{"formula": "WPd₂NiGe₂", "sg": "P-4m2", "xc": "r2SCAN", "E_form [eV atom⁻¹]": -0.03}
{"formula": "Li₅PTe", "sg": "P4/mmm", "xc": "HSE06", "E_form [eV atom⁻¹]": -0.86}
{"formula": "Ta₈Ni₃Pt", "sg": "I4/m", "xc": "r2SCAN", "mean atomic volume [Å³/atom]": 16.0}
{"formula": "C6H10O6", "sg": "C2", "case": "at 6 GPa", "xc": "PBEsol+D3", "calculated minimum direct band gap [eV]": 3.823}
{"formula": "VNb₃C₂N₂", "sg": "P3m1", "xc": "PBEsol", "DOS within ~0.2 eV of EF [states/eV per atom]": 0.577}
{"formula": "NaLu₂NbO₆", "sg": "R3", "case": "R3 order with 12% unlike pairs", "xc": "B3PW91", "calculated band gap Eg [eV]": 2.93}
{"formula": "TaMo₂Si₂C₅", "sg": "P3m1", "xc": "MVS", "DOS within ~0.2 eV of EF [states/eV per atom]": 0.526}
{"formula": "Mg₃Rh₄Ga", "sg": "P4/mmm", "xc": "rMS-RPBEl", "remark": "doubtful", "DOS within ~0.2 eV of EF [states/eV per atom]": 0.410}
{"formula": "MnRh₂WO₈", "sg": "Cmmm", "case": "-3.6% biaxial strain in the (100) plane", "xc": "OFR2", "magnetic moment [μB per atom]": 0.25}
{"formula": "Rh₂Co₂PtAl₅", "sg": "C2/m", "xc": "PBEsol", "E_form [eV atom⁻¹]": -0.85}
{"formula": "C₂H₆S₂", "sg": "P2₁2₁2₁", "case": "+4.5% shear strain between [100] and [010]", "xc": "HSE06+D3(BJ)", "CBM effective mass [m_0]": 1.53}
{"formula": "CdGa2", "sg": "I4/mmm", "xc": "BEEF-vdW", "DOS within ~0.2 eV of EF [states/eV per atom]": 0.445, "average vF [10⁵ m/s]": 11.28}
{"formula": "Bi₄SeSTe₄", "sg": "C2/m", "case": "C2/m order with 100% unlike pairs", "xc": "PET-MAD-S 1.6+D3(BJ) (machine-learned potential)", "Hill shear modulus [GPa]": 15.83, "aggregate Young's modulus Y (VRH) [GPa]": 40.39, "maximum phonon frequency at Γ (simulation cell) [cm^-1]": 210.3, "ΔE vs. Pm order [meV/atom]": 0.194, "ν (Hill average)": 0.276}
{"formula": "TiMnO₄", "sg": "P2₁/c", "case": "-2% biaxial strain in the (001) plane", "xc": "PBEsol+DMFT", "largest long-lived d-shell local moment in the paramagnetic state [μB]": 2.916, "instantaneous d-shell moment (maximum over sites) [μB]": 3.123}
{"formula": "MgSc2Te4", "sg": "R-3m", "xc": "optB88-vdW", "mean atomic volume [Å³/atom]": 29.4}
{"formula": "SrLaRu₂Si₂", "sg": "P4mm", "xc": "PBEsol", "bulk modulus K [GPa]": 56}